Simulation summary

When the (101̄0) face of lithium zirconium selenide (LiZrSe₂) (space group P3̄m1) (9.6 Å film) is calculated with mBEEF, the work function is 4.66 eV.

When the (101̄1) face of titanium gold carbide (Ti₂Au₂C) (space group R3̄m) (10.5 Å film) is calculated with HSE06, the work function is 3.74 eV.

We ran N12 on the (001) face of Ag-In compound AgIn₄ (space group I4/m) (7.3 Å film) (remark: doubtful: the cell's symmetry or starting geometry may have kept it from a lower structure) and found that its work function is 3.77 eV.

We ran HSE06 on the (110) face of Ba-Ca-Mg compound Ba₅CaMg₄ (space group P4/mmm) (12.2 Å film) and found that its work function is 2.44 eV.

When the (001) surface of CaMgIn (space group Pnma) (8.7 Å film) is calculated with r2SCAN+SOC, the work function is 3.14 eV.

We ran HSE06 on the (0001) face of Pt-Ag compound Pt₈Ag (space group P3̄1m) (13.6 Å film) and found that its work function is 5.81 eV.

When a two-dimensional structure of zirconium tantalum sulfide (Zr₂TaS₆) is calculated with rev-vdW-DF2, the work function is 5.40 eV.

We ran HSE06 on the (001) face of Mg-Pd-Ga compound Mg₃Pd₃Ga₂ (space group Cmcm) (6.5 Å film) and found that its work function is 4.27 eV.

When the (010) surface of FeNb2O6 (space group C2/m) (7.5 Å film) is calculated with PBEsol, the work function is 3.80 eV.

We ran mBEEF on the (100) surface of CrNi4 (space group I4/m) (8.3 Å film) (remark: doubtful) and found that its work function is 4.70 eV.

When the (001) face of Eu-Ga compound EuGa (space group C2/m) (5.2 Å film) is calculated with BEEF-vdW, the work function is 2.89 eV.

When the (100) surface of MoPd7 (space group I4/mmm) (5.8 Å film) is calculated with r2SCAN, the work function is 4.80 eV.

When the (100) face of Hf₈C₂N₃ (space group C2/m) (10.5 Å film) is calculated with r2SCAN, the work function is 4.87 eV.

We ran r2SCAN on the (112̄0) face of tantalum cobalt nickel silicide (TaCoNiSi₃) (space group R3m) (7.7 Å film) and found that its work function is 4.56 eV.

We ran HISS on the (110) face of Nb-Mo compound NbMo (space group Fd3̄m) (9.0 Å film) and found that its work function is 4.57 eV.

We ran r2SCAN on a thin film exposing the (001) face of Y-Ru-Ag compound Y₆Ru₅Ag (about 7 Å thick ({110} on the underlying cubic axes), with Fe for the outermost Ru) and found that its work function is 3.72 eV.

We ran HISS on the (0001) surface of Ir2Rh (space group P-3m1) (13.2 Å film) (remark: doubtful) and found that its work function is 5.54 eV.

We ran HISS on the (001) face of Zr₆N₂O (space group Pnnm) (19.5 Å film) and found that its work function is 2.87 eV.

We ran r2SCAN on the (112̄0) face of Y₃Sb₂Te (space group P3̄m1) (8.6 Å film) and found that its work function is 3.47 eV.

We ran rMS-RPBEl on the (0001) surface of IrAl3 (space group P63/mmc) (3.9 Å film) and found that its work function is 3.49 eV.

When a thin film exposing the (100) face of Au-Cu-In compound AuCu₂In₄ (about 11 Å thick (on the ordered crystal's own axes), with Sn for the outermost In) is calculated with LDA, the work function is 4.63 eV.

When a two-dimensional structure of In₂Sb₂S₃Te₃ (space group Pm) (1 layer) is calculated with MGGAC (remark: doubtful), the work function is 5.51 eV.

We ran r2SCAN on the (100) surface of Pt2Ni (space group I4/mmm) (5.4 Å film) and found that its work function is 5.13 eV.

When the (001) face of lanthanum gallium telluride (La₂GaTe) (space group Cmcm) (13.1 Å film) is calculated with r2SCAN+SOC, the work function is 2.72 eV.

We ran HSE06 on a thin film exposing the (001) face of calcium indium fluoride (CaInF₆) (about 13 Å thick, with Br for the outermost F) and found that its work function is 8.43 eV.

We ran r2SCAN on the (0001) face of Ni-Au-In compound Ni₃Au₂In₂ (space group R3̄m) (20.0 Å film) and found that its work function is 4.59 eV.

When the (100) face of V-W compound V₉W (space group P2₁/m) (14.0 Å film) is calculated with HSE03, the work function is 3.84 eV.

We ran r2SCAN on the (112̄0) face of iridium nickel antimonide (IrNi₂Sb₆) (space group P3̄1m) (6.6 Å film) and found that its work function is 4.58 eV.

We ran MS1 on the (100) face of zirconium tantalum carbide (ZrTaC₂) (space group P4/nmm) (8.0 Å film) and found that its work function is 3.31 eV.

We ran r2SCAN+SOC on the (100) face of Nb-W-Mo compound NbWMo₂ (space group Immm) (6.3 Å film) and found that its work function is 4.02 eV.

We ran PBEsol on the (100) face of Pd-Au-In compound PdAu₂In (space group I4̄m2) (4.1 Å film) and found that its work function is 4.80 eV.

When a two-dimensional structure of zirconium titanium telluride (ZrTiTe₄) (space group C2/m) (2 layers) is calculated with rev-vdW-DF2, the work function is 5.07 eV.